Calculations on BaRe2Os4B2 (I4/mmm, tetragonal) (gap: HSE06) with r2SCAN, with independent particles yield a thickness for OD 3 at 193 nm of 44 nm, a 193 nm refractive index (RI) of the film of 1.51 and a k (film, λ = 193 nm) of 2.45.
Calculations on the (100) facet of Y3AlB (Pm-3m, cubic) with r2SCAN meta-GGA yield a surface energy σ of 0.96 J m-2.
With r2SCAN meta-GGA, we obtain for Nb3Re (Pm-3n, cubic) a rigidity modulus of 49 GPa and a Young's modulus E of 137 GPa.
Calculations on V12Al3C8 (P63/mcm) with r2SCAN meta-GGA yield a theoretical band-gap energy of 0.00 eV.
Calculations on LaAgO3 (R-3c) with r2SCAN meta-GGA yield a cell volume per atom of 13.5 Å^3/atom.
Calculations on La6YCd (R32, rhombohedral) with isotropic Eliashberg theory in PBEsol (remark: relaxed again into space group Fm-3m) yield a T_c (isotropic Migdal–Eliashberg) of 5.5 K.
Calculations on BeGa2O4 (R-3, rhombohedral) (temperature: 300) with r2SCAN meta-GGA yield a lattice thermal conductivity along the c axis at 300 K (BTE, r2SCAN) of 19.45 W/m-K and a ratio of lattice thermal conductivity to coefficient of linear thermal expansion at 300 K (r2SCAN) of 9.71 MW/m.
With the Bethe-Salpeter equation (on r2SCAN's bands), we obtain for Rb4ThSe8 (I-4, tetragonal) a Bethe-Salpeter binding energy E_b of the first singlet exciton of 1.195 eV, an E(first non-dark singlet) − E(S_1) of 148 meV and a ΔE_ST of 435.6 meV.